Computed values

PbSiGe6 (space group I-4), +2% biaxial strain in the (001) plane / r2SCAN+SOC / density of states within about 0.2 eV of the Fermi energy 0.018 states/eV per atom / energy relative to the unstrained structure 6.912 meV/atom / average in-plane stress (tensile positive) 2.207 GPa
MgPt2Al (space group I4/mmm), on the lattice of MgPt2In / vdW-DF3-opt1 / density of states within about 0.2 eV of the Fermi energy 0.242 states/eV per atom / average band velocity magnitude at EF 10.22 10⁵ m/s
orthorhombic In4BSb5 (space group Imm2, orthorhombic) / DFT-r2SCAN / density of states within about 0.2 eV of the Fermi energy 0.034 states/eV per atom
CaMgZn2Cd (space group I-4m2) / SG4 / density of states within about 0.2 eV of the Fermi energy 0.500 states/eV per atom
tetragonal ruthenium iridium silicide (Ru2IrSi3) (space group P4/mmm, tetragonal) / rev-vdW-DF2 / density of states within about 0.2 eV of the Fermi energy 0.544 states/eV per atom
hexagonal PtNi5 intermetallic (space group P-6m2, hexagonal), ε_biax = -0.75% in the (0001) plane / MS-B86bl / density of states within about 0.2 eV of the Fermi energy 1.105 states/eV per atom / DOS spin polarization near EF -69.11 % / largest local spin magnetic moment μ_spin 0.861 μB / energy relative to the unstrained structure -0.842 meV/atom / average in-plane stress (tensile positive) -1.832 GPa
orthorhombic TiIrCu intermetallic (space group Cmcm, orthorhombic), 5 GPa / DFT-PBEsol / density of states within about 0.2 eV of the Fermi energy 0.405 states/eV per atom
orthorhombic CuGaSn intermetallic (space group Fmmm, orthorhombic) / DFT-HSE06 / density of states within about 0.2 eV of the Fermi energy 0.327 states/eV per atom
rhombohedral VB2 (vanadium diboride) (space group R-3m, rhombohedral), cell parameters taken from CrB2 / DFT-r2SCAN / density of states within about 0.2 eV of the Fermi energy 0.157 states/eV per atom
tetragonal Ag2LaPtGa intermetallic (space group I4mm, tetragonal), cell parameters taken from Mg2LaPtGa / AM05 / density of states within about 0.2 eV of the Fermi energy 0.422 states/eV per atom
monoclinic Au3Ag2 intermetallic (space group C2/m, monoclinic), 8 GPa / DFT (LDA) / density of states within about 0.2 eV of the Fermi energy 0.264 states/eV per atom
rhombohedral NiPdGe2Si2 (space group R-3m, rhombohedral), cell parameters taken from CoNiGe2Si2 / OFR2 / density of states within about 0.2 eV of the Fermi energy 0.316 states/eV per atom
cubic Mo6PtRh intermetallic (space group Pm-3, cubic) / BEEF-vdW / density of states within about 0.2 eV of the Fermi energy 1.265 states/eV per atom
hexagonal IrPd intermetallic (space group P-6m2, hexagonal) / DFT-r2SCAN / density of states within about 0.2 eV of the Fermi energy 1.652 states/eV per atom / average band velocity magnitude at EF 2.962 10⁵ m/s / orientationally averaged unscreened plasma frequency 6.647 eV / intraband plasma frequency ωp (E ∥ ab) 6.586 eV / ħω_p,c 6.767 eV / orientationally averaged ρλ figure of merit 5.086 10⁻¹⁶ Ω m²
CaLaPt (space group Cmcm) / optB86b-vdW / density of states within about 0.2 eV of the Fermi energy 0.835 states/eV per atom
GdIr2Ga2 (space group I4/mmm), -1% uniaxial strain along [001] / PBEsol+U / density of states within about 0.2 eV of the Fermi energy 0.463 states/eV per atom / DOS spin polarization near EF -7.72 % / largest local spin magnetic moment μ_spin 6.925 μB